{"compound": "rhombohedral As2 Cu4 Sr1", "space_group": "R-3m, no. 166", "system": "substitutional sulfur impurity at the arsenic site, 1 in 8", "method": "r2SCAN", "electronic density of states near the Fermi level (within about 0.4 eV) [states/eV per atom]": 0.211}
{"compound": "tetragonal Ag1 Al12 Au2 Cu1 La4", "space_group": "I4mm, no. 107", "method": "r2SCAN", "electronic density of states near the Fermi level (within about 0.4 eV) [states/eV per atom]": 0.259}
{"compound": "tetragonal Mg1 Ru1 Sn4", "space_group": "I4/mcm, no. 140", "method": "PBEsol", "electronic density of states near the Fermi level (within about 0.4 eV) [states/eV per atom]": 0.238}
{"compound": "tetragonal Ge2 Hf3", "space_group": "P4/mbm, no. 127", "system": "substitutional zirconium impurity at the hafnium site (4-fold site), 16.7% Zr", "method": "r2SCAN", "electronic density of states near the Fermi level (within about 0.4 eV) [states/eV per atom]": 0.588}
{"compound": "R8 germanium", "system": "neutral interstitial germanium, 32-atom cell", "method": "r2SCAN", "electronic density of states near the Fermi level (within about 0.4 eV) [states/eV per atom]": 0.233}
{"compound": "cubic Co7 Ge6 Ti4", "space_group": "Im-3m, no. 229", "method": "PBEsol", "electronic density of states near the Fermi level (within about 0.4 eV) [states/eV per atom]": 0.664}
{"compound": "hexagonal strontium digallide (SrGa2)", "space_group": "P6/mmm, no. 191", "method": "r2SCAN", "electronic density of states near the Fermi level (within about 0.4 eV) [states/eV per atom]": 0.378}
{"compound": "C15 CaAl2", "method": "PBEsol", "electronic density of states near the Fermi level (within about 0.4 eV) [states/eV per atom]": 0.517}